Within HSE06 hybrid DFT, CoAsS [Pmn2_1, No. 31] (sheared by +1.2% between the [010] and [001] axes) is found to have a calculated bandgap energy of 0.80 eV. As measured, unstrained CoAsS (cobaltite, Pca21) has a band gap of 0.6 eV (298 K).